First-principles data

DFT (r2SCAN) gives YSc2Al6 (P6/mmm) an elastic shear modulus of 71.5 GPa, an E of 168 GPa, a Poisson coefficient of 0.17, a volumetric mass density of 3.29 g/cc, a bulk modulus B of 84.2 GPa and an AU of 0.24.